DFT results

Within DFT-r2SCAN, the recoil ejection of MoF from the surface of molybdenum (110) (clean starting surface, added fluorine coverage 7.2 nm⁻²) (kick along the outward normal to the group MoF as a whole with ligands that it shared with its neighbours, which has 10 Mo-Mo, 1 Mo-F and 2 F-Mo bonds to the surface and whose Mo lies 1.40 Å below the highest atom, 0.84 nm² cell at 0 K) is found to have an average Mo–Mo bond distance to the substrate before the kick of 2.89 Å, a Mo–F internuclear separation for the bond holding it to the surface before the recoil is applied of 2.35 Å, a mean length of its F–Mo bonds with the surface prior to the kick of 2.23 Å, an intragroup Mo-F bond length before the kick of 2.34 Å, a group Bader charge q_Bader before recoil of -0.37 e and a net atomic charge from Bader analysis of the Mo atom about to be kicked of 0.35 e.